First-principles data

- chalcopyrite ZnSiAs2, Ga-for-Si substitution, 1 of 8 replaced: MACE-MPA-0 (machine-learned potential) energy of substitution -0.1 eV
- chalcopyrite CuBS2, Ge-for-Cu substitution, 1 of 8 replaced: r2SCAN energy of substitution 4.3 eV
- Al6Cu2RuW (space group No. 5), Fe-for-Cu substitution (14-fold site), 1 of 6 replaced: r2SCAN energy of substitution 0.3 eV
- AgLuFr2Br6 (space group No. 139), Cl-for-Br substitution, 1 of 18 replaced: r2SCAN+D4 energy of substitution -0.4 eV
- wurtzite ZnS (space group P63mc), Ca substituting for Zn, 1 in 18: SevenNet-l3i5 (machine-learned potential) energy of substitution -1.7 eV
- ZnAg2SiO4 (space group No. 7), Cd-for-Zn substitution, 1 of 4 replaced: MS0 (remark: doubtful: it includes the strain energy of another functional's geometry) energy of substitution 1.0 eV
- TaNbVC2 (space group R3m), Si substituting for C (next to 3 Ta and 3 V), 1 in 14: PBEsol energy of substitution 2.8 eV
- ZrTi2H4 (space group Fd-3m), Hf substituting for Ti, 1 in 16: PET-OMat-S+D3(BJ) (machine-learned potential) energy of substitution 0.4 eV
- Fe2RbTe3 (space group No. 20), Mn-for-Fe substitution, 1 of 8 replaced: HSE06 (remark: doubtful: it includes the strain energy of another functional's geometry) energy of substitution -1.2 eV
- Al3Co3Si (space group No. 166), Ga-for-Si substitution, 1 of 4 replaced: MACE-MPA-0 (machine-learned potential) energy of substitution 0.2 eV
- Cs4HClBr2 (space group P2/m), Te substituting for Br (site 2 of 2), 1 in 8: PBEsol energy of substitution 3.2 eV
- VTi2HfN4 (space group No. 99), Zr-for-Ti substitution (site 1 of 2), 1 of 8 replaced: r2SCAN+D3(BJ)-ATM energy of substitution 0.4 eV
- gray As (space group R-3m), Sn substituting for As, 1 in 54: OFR2 (remark: doubtful: it includes the strain energy of another functional's geometry) energy of substitution -0.2 eV
- A15 Nb3Al (space group Pm-3n), Pd substituting for Al, 1 in 16: AM05 (remark: doubtful: it includes the strain energy of another functional's geometry) energy of substitution -0.2 eV
- AlGaInAs3 (space group No. 5), Sn-for-As substitution (next to 1 Al, 1 Ga and 2 In), 1 of 18 replaced: PBEsol energy of substitution 1.6 eV
- RaHfO3 (space group Pm-3m), Sr substituting for Ra, 1 in 8: PBEsol energy of substitution -0.1 eV
- Cu2GeSSe2 (space group No. 8), P-for-S substitution, 1 of 6 replaced: PET-OMAD-S (machine-learned potential) energy of substitution 0.3 eV
- VGaO4 (space group No. 63), Ti-for-vanadium substitution, 1 of 6 replaced: PBEsol energy of substitution 1.1 eV
- MoWS2Te2 (space group No. 6), P-for-Te substitution (site 2 of 4), 1 of 8 replaced: HSE06 (remark: doubtful: it includes the strain energy of another functional's geometry) energy of substitution 0.7 eV
- Ga2Pd3Hf (space group No. 164), Cd-for-Pd substitution (next to 7 Ga, 1 Hf and 6 Pd), 1 of 18 replaced: r2SCAN+SOC (remark: doubtful: it includes the strain energy of another functional's geometry) energy of substitution 1.4 eV
- Al2AsSb (space group No. 122), Ga-for-Al substitution, 1 of 20 replaced: PBEsol energy of substitution 0.1 eV
- VSrO3 (space group No. 11), Sb-for-vanadium substitution, 1 of 6 replaced: r2SCAN+D3(BJ) (remark: doubtful: it includes the strain energy of another functional's geometry) energy of substitution 4.6 eV
- epsilon-InSe, Bi-for-Se substitution (site 1 of 2), 1 of 16 replaced: r2SCAN+D4 (remark: doubtful: it includes the strain energy of another functional's geometry) energy of substitution 2.3 eV
- ZrSe3 (space group No. 11), Ti-for-Se substitution (site 3 of 3), 1 of 24 replaced: r2SCAN+D3(BJ) (remark: doubtful: it includes the strain energy of another functional's geometry) energy of substitution 2.6 eV
- Ti3SiCN (space group P-3m1), O substituting for C, 1 in 8: HSE06 (remark: doubtful: it includes the strain energy of another functional's geometry) energy of substitution -3.1 eV
- Ag2Pd9Mo (space group No. 123), Cd-for-Ag substitution, 1 of 4 replaced: r2SCAN+SOC energy of substitution -1.0 eV
- NbTi5C3 (space group No. 12), Ag-for-Ti substitution (site 2 of 4), 1 of 20 replaced: PET-OMat-S (machine-learned potential) energy of substitution 3.3 eV
- beta-MoGe2 (space group I4/mmm), Pb substituting for Mo, 1 in 9: HSE06 energy of substitution 5.8 eV
- thortveitite-type Y2Si2O7, Ca-for-Y substitution, 1 of 6 replaced: HSE06 (remark: doubtful: it includes the strain energy of another functional's geometry) energy of substitution 4.9 eV
- Cd4Mg3Se2Te5 (space group No. 1), Hg-for-Cd substitution (site 1 of 4), 1 of 8 replaced: MS1 (remark: doubtful: it includes the strain energy of another functional's geometry) energy of substitution 0.5 eV
- rock-salt GaN, Ir-for-Ga substitution, 1 of 27 replaced: MACE-MPA-0+D3(BJ) (machine-learned potential) energy of substitution 2.5 eV
- Ga3In3P2Sb4 (space group No. 8), Pb-for-In substitution (site 1 of 3), 1 of 9 replaced: r2SCAN+SOC (remark: doubtful: it includes the strain energy of another functional's geometry) energy of substitution 1.0 eV